Compound & Space group & Case & Functional & Result \\
\hline
Cu2ZnGeTe3Se & Cm & - & HSE06+D3 & calculated band gap 0.5 eV \\
Y$_{2}$Ge$_{5}$ & Pmmn & dilute P dopant & r²SCAN & solution energy of P -0.72 eV; enthalpy of solution of P at saturation 0.96 eV; change in crystal volume on incorporating a single phosphorus impurity -5.1 Å3; solution enthalpy difference (at saturation minus from the element) 1.68 eV \\